DFT results

- melt-quenched amorphous Hf₀.₅₁Y₀.₂₈Al₀.₂₁O₀.₇₅₃N₀.₆₆₈: r2SCAN+rVV10 (remark: a learned potential made the glass) harmonic specific heat at 500 K 0.375 kJ/(kg K), harmonic specific heat at 600 K 0.388 kJ/(kg K)
- amorphous C73H27 at 2.521 g/cm³: r2SCAN+rVV10 (remark: a learned potential made the glass; the glass is under strong stress) harmonic specific heat at 100 K 0.0991 kJ/(kg K), harmonic specific heat at 150 K 0.237 kJ/(kg K), harmonic specific heat at 200 K 0.404 kJ/(kg K), harmonic specific heat at 250 K 0.587 kJ/(kg K), harmonic specific heat at 300 K 0.774 kJ/(kg K), harmonic specific heat at 400 K 1.13 kJ/(kg K)
- amorphous Zn60In30W10 oxide: r2SCAN+rVV10 (remark: a learned potential made the glass) harmonic specific heat at 100 K 0.195 kJ/(kg K), harmonic specific heat at 150 K 0.275 kJ/(kg K), harmonic specific heat at 200 K 0.334 kJ/(kg K), harmonic specific heat at 250 K 0.377 kJ/(kg K), harmonic specific heat at 300 K 0.408 kJ/(kg K), harmonic specific heat at 400 K 0.447 kJ/(kg K)
- a-Ca₅₄Ti₂₁Zr₁₈Ni₇: r2SCAN meta-GGA (remark: a learned potential made the glass; the alloy has partly unmixed) harmonic specific heat at 500 K 0.471 kJ/(kg K), harmonic specific heat at 600 K 0.473 kJ/(kg K)
- amorphous Co80Nb20: r2SCAN meta-GGA (remark: a learned potential made the glass) harmonic specific heat at 100 K 0.219 kJ/(kg K), harmonic specific heat at 150 K 0.289 kJ/(kg K), harmonic specific heat at 200 K 0.324 kJ/(kg K), harmonic specific heat at 250 K 0.342 kJ/(kg K), harmonic specific heat at 300 K 0.353 kJ/(kg K), harmonic specific heat at 400 K 0.364 kJ/(kg K)
- amorphous Hf57Zr23Ta15Si5 oxide: r2SCAN+rVV10 (remark: a learned potential made the glass) harmonic specific heat at 500 K 0.367 kJ/(kg K), harmonic specific heat at 600 K 0.380 kJ/(kg K)
- melt-quenched amorphous 61.3Ga₂O₃·27.4Al₂O₃·11.3SnO₂: r2SCAN+rVV10 (remark: a learned potential made the glass) harmonic specific heat at 500 K 0.647 kJ/(kg K), harmonic specific heat at 600 K 0.674 kJ/(kg K)
- a-Co₅₄Zr₂₀Fe₁₉B₇: r2SCAN meta-GGA (remark: a learned potential made the glass) harmonic specific heat at 500 K 0.392 kJ/(kg K), harmonic specific heat at 600 K 0.396 kJ/(kg K)
- melt-quenched amorphous 57.5In₂O₃·42.5SnO₂: r2SCAN+rVV10 (remark: a learned potential made the glass) harmonic specific heat at 500 K 0.420 kJ/(kg K), harmonic specific heat at 600 K 0.432 kJ/(kg K)
- melt-quenched amorphous C₇₆H₂₄ (ρ = 2.646 g/cm³): r2SCAN+rVV10 (remark: a learned potential made the glass; the glass is under strong stress) harmonic specific heat at 500 K 1.37 kJ/(kg K), harmonic specific heat at 600 K 1.59 kJ/(kg K)
- melt-quenched amorphous 83In₂O₃·5.7Al₂O₃·11.3SiO₂: r2SCAN+rVV10 (remark: a learned potential made the glass) harmonic specific heat at 500 K 0.440 kJ/(kg K), harmonic specific heat at 600 K 0.454 kJ/(kg K)
- melt-quenched amorphous Zr₀.₆₄Al₀.₁₇Sr₀.₁₄La₀.₀₅O₀.₉₁₂N₀.₅₅₉: r2SCAN+rVV10 (remark: a learned potential made the glass) harmonic specific heat at 500 K 0.525 kJ/(kg K), harmonic specific heat at 600 K 0.543 kJ/(kg K)
- melt-quenched amorphous B₆₁C₂₁N₁₈ (ρ = 2.033 g/cm³): r2SCAN+rVV10 (remark: a learned potential made the glass) harmonic specific heat at 100 K 0.185 kJ/(kg K), harmonic specific heat at 150 K 0.382 kJ/(kg K), harmonic specific heat at 200 K 0.594 kJ/(kg K), harmonic specific heat at 250 K 0.799 kJ/(kg K), harmonic specific heat at 300 K 0.984 kJ/(kg K), harmonic specific heat at 400 K 1.28 kJ/(kg K)
- melt-quenched amorphous 76.5SnO₂·23.5In₂O₃: r2SCAN+rVV10 (remark: a learned potential made the glass) harmonic specific heat at 500 K 0.430 kJ/(kg K), harmonic specific heat at 600 K 0.444 kJ/(kg K)
- a-Mg₇₀Ag₁₅Cu₁₅: r2SCAN meta-GGA (remark: a learned potential made the glass) harmonic specific heat at 500 K 0.570 kJ/(kg K), harmonic specific heat at 600 K 0.574 kJ/(kg K)
- melt-quenched amorphous Hf₀.₇₉Si₀.₂₁O₁.₇₉₇N₀.₁₃₅: r2SCAN+rVV10 (remark: a learned potential made the glass) harmonic specific heat at 100 K 0.123 kJ/(kg K), harmonic specific heat at 150 K 0.183 kJ/(kg K), harmonic specific heat at 200 K 0.231 kJ/(kg K), harmonic specific heat at 250 K 0.268 kJ/(kg K), harmonic specific heat at 300 K 0.297 kJ/(kg K), harmonic specific heat at 400 K 0.335 kJ/(kg K)
- melt-quenched amorphous B₅₇N₃₈H₅ (ρ = 3.420 g/cm³): r2SCAN+rVV10 (remark: a learned potential made the glass; the glass is under strong stress) harmonic specific heat at 100 K 0.0622 kJ/(kg K), harmonic specific heat at 150 K 0.186 kJ/(kg K), harmonic specific heat at 200 K 0.355 kJ/(kg K), harmonic specific heat at 250 K 0.542 kJ/(kg K), harmonic specific heat at 300 K 0.729 kJ/(kg K), harmonic specific heat at 400 K 1.06 kJ/(kg K)
- melt-quenched amorphous 48.6ZrO₂·17.6Al₂O₃·17.6La₂O₃·16.2TiO₂: r2SCAN+rVV10 (remark: a learned potential made the glass) harmonic specific heat at 100 K 0.187 kJ/(kg K), harmonic specific heat at 150 K 0.286 kJ/(kg K), harmonic specific heat at 200 K 0.365 kJ/(kg K), harmonic specific heat at 250 K 0.423 kJ/(kg K), harmonic specific heat at 300 K 0.466 kJ/(kg K), harmonic specific heat at 400 K 0.522 kJ/(kg K)
- amorphous Si5Se95: r2SCAN+rVV10 (remark: a learned potential made the glass) harmonic specific heat at 100 K 0.230 kJ/(kg K), harmonic specific heat at 150 K 0.270 kJ/(kg K), harmonic specific heat at 200 K 0.290 kJ/(kg K), harmonic specific heat at 250 K 0.302 kJ/(kg K), harmonic specific heat at 300 K 0.309 kJ/(kg K), harmonic specific heat at 400 K 0.316 kJ/(kg K)
- amorphous Sb36Ge8Te56: r2SCAN+rVV10 (remark: a learned potential made the glass) harmonic specific heat at 500 K 0.204 kJ/(kg K), harmonic specific heat at 600 K 0.205 kJ/(kg K)
- a-Co₆₃Fe₁₉B₁₈: r2SCAN meta-GGA (remark: a learned potential made the glass) harmonic specific heat at 100 K 0.226 kJ/(kg K), harmonic specific heat at 150 K 0.320 kJ/(kg K), harmonic specific heat at 200 K 0.377 kJ/(kg K), harmonic specific heat at 250 K 0.412 kJ/(kg K), harmonic specific heat at 300 K 0.435 kJ/(kg K), harmonic specific heat at 400 K 0.461 kJ/(kg K)
- melt-quenched amorphous In₅As₃₂Se₆₃: r2SCAN+rVV10 (remark: a learned potential made the glass) harmonic specific heat at 100 K 0.223 kJ/(kg K), harmonic specific heat at 150 K 0.264 kJ/(kg K), harmonic specific heat at 200 K 0.283 kJ/(kg K), harmonic specific heat at 250 K 0.293 kJ/(kg K), harmonic specific heat at 300 K 0.299 kJ/(kg K), harmonic specific heat at 400 K 0.305 kJ/(kg K)
- melt-quenched amorphous Si₄₈B₂₉H₂₃ (ρ = 2.258 g/cm³): r2SCAN+rVV10 (remark: a learned potential made the glass) harmonic specific heat at 100 K 0.291 kJ/(kg K), harmonic specific heat at 150 K 0.469 kJ/(kg K), harmonic specific heat at 200 K 0.627 kJ/(kg K), harmonic specific heat at 250 K 0.761 kJ/(kg K), harmonic specific heat at 300 K 0.870 kJ/(kg K), harmonic specific heat at 400 K 1.03 kJ/(kg K)
- melt-quenched amorphous Ge₈Te₇₈Se₁₄: r2SCAN+rVV10 (remark: a learned potential made the glass) harmonic specific heat at 500 K 0.212 kJ/(kg K), harmonic specific heat at 600 K 0.213 kJ/(kg K)